DFT results

DFT (PBEsol) predicts that Hf2CN [Imma] has a theoretical band gap of 0.00 eV.

WC gives TaNbBi2 [Pc] a theoretical band gap of 0.00 eV.